DFT results

## BiBr (bismuth bromide) (P6$_3$/mmc)
HSE06 with spin-orbit coupling results
energy gap E$_g$ from HSE06 with spin-orbit interaction: 0.91 eV

## Ba1 O3 Se1 (Pm-3m)
HSE06 with spin-orbit coupling results
energy gap E$_g$ from HSE06 with spin-orbit interaction: 0.25 eV
signed inversion gap at the HSE06 level (positive if normal, negative if inverted): -2.18 eV
topologically nontrivial band gap calculated with HSE06: 0.25 eV

## BaPb$_2$As$_2$ (barium lead arsenide) (P-3m1)
HSE06 with spin-orbit coupling results
energy gap E$_g$ from HSE06 with spin-orbit interaction: 0.00 eV
signed inversion gap at the HSE06 level (positive if normal, negative if inverted): 0.01 eV
topologically nontrivial band gap calculated with HSE06: 0.00 eV

## Sc4Ge2C (I4/mmm)
HSE06 with spin-orbit coupling results
energy gap E$_g$ from HSE06 with spin-orbit interaction: 0.00 eV

## ThPtGe (thorium platinum germanide) (F-43m)
HSE06 with spin-orbit coupling results
energy gap E$_g$ from HSE06 with spin-orbit interaction: 0.18 eV
signed inversion gap at the HSE06 level (positive if normal, negative if inverted): -0.93 eV

## Ta2SeS5 (P21/m)
HSE06 with spin-orbit coupling results
energy gap E$_g$ from HSE06 with spin-orbit interaction: 0.00 eV
signed inversion gap at the HSE06 level (positive if normal, negative if inverted): 0.00 eV
topologically nontrivial band gap calculated with HSE06: 0.00 eV

## KAuPo (P63/mmc)
HSE06 with spin-orbit coupling results
energy gap E$_g$ from HSE06 with spin-orbit interaction: 0.61 eV
topologically nontrivial band gap calculated with HSE06: 0.00 eV

## Bi2 Ca4 Cl2 Te3 (P-3m1)
HSE06 with spin-orbit coupling results
energy gap E$_g$ from HSE06 with spin-orbit interaction: 0.50 eV
topologically nontrivial band gap calculated with HSE06: 0.50 eV